Calculated properties

| Formula | Case | Functional | Remark | Result |
|---|---|---|---|---|
| surface reaction CHCHCHCHCC_ads → CHCCHCHCC_ads + H_ads on single-crystal Mo(110) | - | RPBE//rev-vdW-DF2 | - | activation barrier from the adsorbed reactant 0.28 eV |
| AlH<sub>2</sub>(acac)(a) → AlH<sub>2</sub>(a) + acac(a) on iridium(111) | acac: acetylacetonate | rev-vdW-DF2 | this method missed its lab check; a bond is so stretched that an adsorbate may be little more than its pieces; the path may rise further; the barrier may be far too high, as the path may not begin at the reactant's lowest pose; only an estimate, as no saddle converged | activation barrier from the adsorbed reactant 3.63 eV |
| the reaction HCOOH* → HCO* + OH* on Ru(10-11) | - | rev-vdW-DF2 | this method missed its lab check | activation barrier from the adsorbed reactant 0.24 eV; energy of the transition state relative to the gas-phase reactant -0.84 eV |
| reaction Ti(N(CH3)2)(Cp)* → Ti(Cp)* + N(CH3)2* on Al-terminated Al3Ti(110) | - | RPBE//rev-vdW-DF2 | the program warned about an electronic state | activation barrier from the adsorbed reactant 0.70 eV |
| the reaction Al(CH3CH(CH2)CH3)3Cl* → Al(CH3CH(CH2)CH3)3* + Cl* on Al/Co-terminated CoAl(110) | - | r²SCAN+rVV10//rev-vdW-DF2 | the same calculation in rev-vdW-DF2 missed its lab check; the program warned about an electronic state; the barrier may be too low, as DFT didn't follow the whole path; the slab's lower magnetic state isn't used | activation barrier from the adsorbed reactant 0.24 eV |
| reaction Si2* → 2 Si* on Si-terminated TaSi2(10-12) | - | RPBE//rev-vdW-DF2 | the surface itself rearranges; the saddle has no imaginary mode on a rigid slab | activation barrier from the adsorbed reactant 0.76 eV |
| Al–Cl scission in adsorbed Al(N(CH<sub>3</sub>)<sub>2</sub>)2Cl yielding surface-bound Al(N(CH<sub>3</sub>)<sub>2</sub>)2 and Cl fragments on Al/Ir-terminated IrAl(110) | - | optB88-vdW//rev-vdW-DF2 | the same calculation in rev-vdW-DF2 missed its lab check | activation barrier from the adsorbed reactant 0.75 eV; energy of the transition state relative to the gas-phase reactant -2.39 eV |
| loss of one Br atom from adsorbed SiBr<sub>3</sub>CH<sub>3</sub> to the surface, forming SiBr<sub>2</sub>CH<sub>3</sub>* and Br*, on Si-terminated Mo<sub>3</sub>Si(110) | - | rev-vdW-DF2 | this method missed its lab check; an adsorbed state has a lower form, perhaps behind a barrier; DFT didn't follow the whole path | activation barrier from the adsorbed reactant 0.18 eV |
| decomposition of CH<sub>3</sub>NH* to CH<sub>3</sub>* + NH* on the Si-terminated (10-11) facet of hexagonal-phase MoSi<sub>2</sub> | - | RPBE//rev-vdW-DF2 | - | activation barrier from the adsorbed reactant 2.33 eV |
| the reaction SiCl2CH3* → SiClCH3* + Cl* on W(110) | - | optB88-vdW//rev-vdW-DF2 | the same calculation in rev-vdW-DF2 missed its lab check; further bonds break past the saddle | activation barrier from the adsorbed reactant 0.07 eV |
| Sc(C<sub>2</sub>H<sub>5</sub>)Cl<sub>2</sub>(a) → Sc(C<sub>2</sub>H<sub>4</sub>)Cl<sub>2</sub>(a) + H(a) on Al<sub>3</sub>Sc(111)-Al/Sc | - | rev-vdW-DF2 | this method missed its lab check; the barrier may be too low, as DFT didn't follow the whole path | activation barrier from the adsorbed reactant 0.79 eV |
| surface reaction Mo(NH<sub>2</sub>)(HF)(ads) → Mo(NH<sub>2</sub>)(ads) + HF(ads) on Mo/N-terminated β-Mo<sub>2</sub>N(001) | - | optB88-vdW//rev-vdW-DF2 | the same calculation in rev-vdW-DF2 missed its lab check; only an estimate, as no saddle converged | activation barrier from the adsorbed reactant 0.30 eV |
| RhCl(PF3)2* → RhCl(PF3)* + PF3* on NH/Rh(111) (NH precoverage = 3.8 nm⁻²) | 1.57 nm² cell | r²SCAN+rVV10//rev-vdW-DF2 | the same calculation in rev-vdW-DF2 missed its lab check on clean surfaces' barriers; it may split as it lands; the slab's lower magnetic state isn't used | activation barrier from the adsorbed reactant 0.18 eV |
| splitting of adsorbed CH<sub>2</sub>CCH into adsorbed CH<sub>2</sub>CC and one hydrogen adatom on the nitrogen-terminated (10-11) plane of epsilon-phase TaN | - | r²SCAN+rVV10//rev-vdW-DF2 | the same calculation in rev-vdW-DF2 missed its lab check | activation barrier from the adsorbed reactant 1.17 eV |
| the reaction Al(C2H5)3I* → Al(C2H5)2I* + C2H5* on Al-terminated θ-CuAl2(001) | - | RPBE//rev-vdW-DF2 | the saddle is mainly another motion than the bond's breaking | activation barrier from the adsorbed reactant 0.40 eV |
| CH<sub>3</sub>NCH(a) → CH<sub>2</sub>NCH(a) + H(a) on HfN(100)-Hf/N | - | rev-vdW-DF2 | this method missed its lab check; the program warned about an electronic state | activation barrier from the adsorbed reactant 1.24 eV |
| dissociation of adsorbed SiH<sub>2</sub>OCH(CH<sub>3</sub>)<sub>2</sub> into SiHOCH(CH<sub>3</sub>)<sub>2</sub>* and H* on Si-terminated C54 TiSi<sub>2</sub>(111) | - | r²SCAN+rVV10//rev-vdW-DF2 | the same calculation in rev-vdW-DF2 missed its lab check | activation barrier from the adsorbed reactant 0.37 eV |
| the reaction CH3CH2I* → CH2CH2I* + H* on Ni(111) | - | r²SCAN+rVV10//rev-vdW-DF2 | the same calculation in rev-vdW-DF2 missed its lab check; further bonds break past the saddle | activation barrier from the adsorbed reactant 0.90 eV; energy of the transition state relative to the gas-phase reactant -0.28 eV |
| CHNH* dissociation into CH* and NH* on the Ni/Si-terminated NiSi(111) surface | - | r²SCAN+rVV10//rev-vdW-DF2 | the same calculation in rev-vdW-DF2 missed its lab check | activation barrier from the adsorbed reactant 1.01 eV |
| reaction Al(C2H5)(dmap)* → Al(C2H5)* + dmap* on Al/Ni-terminated NiAl(110) | dmap: 1-dimethylamino-2-propoxide | r²SCAN+rVV10//rev-vdW-DF2 | the same calculation in rev-vdW-DF2 missed its lab check; DFT didn't follow the whole path | activation barrier from the adsorbed reactant 1.21 eV |
| surface reaction CHNH<sub>2</sub>* → CNH<sub>2</sub>* + H* on the Si-terminated MnP-type RhSi(011) surface (axes b < a < c) | - | r²SCAN+rVV10//rev-vdW-DF2 | the same calculation in rev-vdW-DF2 missed its lab check | activation barrier from the adsorbed reactant 1.59 eV |
| reaction Ir(Me-amd)(CO)* → Ir(CO)* + Me-amd* on Si-terminated IrSi(011) (axes b < a < c) | Me-amd: N,N'-dimethylacetamidinate | RPBE//rev-vdW-DF2 | - | activation barrier from the adsorbed reactant 0.64 eV |
| reaction cyclo[C(CHC)CCHCHCH]* → cyclo[CCCHCHCH]* + CHC* on Al-terminated RuAl(100) | - | RPBE//rev-vdW-DF2 | - | activation barrier from the adsorbed reactant 1.47 eV |